DFT results

HSE06 hybrid DFT gives tetragonal Cu₄SiP₈ in I4₁/a, no. 88 a magnetic moment of 0.00 μB per atom. r2SCAN meta-GGA predicts that cubic Ba₂SbI in Fm3̄m, no. 225 has a magnetic moment of 0.00 μB per atom. r2SCAN+U+rVV10 predicts that tetragonal K₂MoCl₆ in I4/m, no. 87 has a magnetic moment of 0.00 μB per atom. r2SCAN meta-GGA gives tetragonal Co₁₂Zn₄C₃ in P4/mmm, no. 123 a magnetic moment of 0.34 μB per atom. r2SCAN+rVV10 predicts that Na5Cu3Au2O10 in P-1 has a magnetic moment of 0.00 μB per atom. r2SCAN meta-GGA gives monoclinic Ta₂V₂CrOs₃ in Pm, no. 6 a magnetic moment of 0.16 μB per atom. r2SCAN meta-GGA gives cubic HfPtSb in F4̄3m, no. 216 a magnetic moment of 0.00 μB per atom. r2SCAN meta-GGA predicts that cubic TaMnFeBe in F4̄3m, no. 216 has a magnetic moment of 0.96 μB per atom.